Calculated properties

pristine (100)-oriented Si0.5Ge0.5 surface with p(2×2)-ordered asymmetric dimers, recoil ejection of Si from the surface, kick 50° from the outward normal at a random open azimuth to the Si atom, which has 3 Si-Ge bonds to the surface and lies 0.88 Å below the highest atom, 1.22 nm² cell at 0 K, one trajectory after a recoil of 7.029 eV by r2SCAN molecular dynamics -> height of the Si atom above its initial position at 115.31 fs 3.53 Å, height of the Si atom above its initial position at 148.07 fs 4.01 Å
adsorbate-free buckled-dimer Si(100)-p(2×2) surface, recoil ejection of Si from the surface, kick 50° from the outward normal at a random open azimuth to the Si atom, which has 3 Si-Si bonds to the surface and is outermost, 1.18 nm² cell at 0 K, one trajectory after a recoil of 14.27 eV by r2SCAN molecular dynamics -> height of the Si atom above its initial position at 8.31 fs 0.52 Å, height of the Si atom above its initial position at 17.1 fs 1.04 Å, height of the Si atom above its initial position at 26.47 fs 1.53 Å, height of the Si atom above its initial position at 37.39 fs 2.02 Å, height of the Si atom above its initial position at 50.84 fs 2.52 Å, height of the Si atom above its initial position at 69.37 fs 3.02 Å